Computed values

ωB97X-D3(BJ) run on activated complex in the gas-phase abstraction reaction of AlH(CH3)2 with atomic oxygen that yields AlH(CH2)(CH3) and OH, triplet pathway finished: fragment spin population of reactant 1 = 1.40